Calculated properties

TbNiIn2 in Cmcm, #63, (170) surface, NSP calculation / r2SCAN+rVV10 / work function: 3.6 eV
B2 TiFe, (110) surface, NSP calculation / r²SCAN / work function: 4.5 eV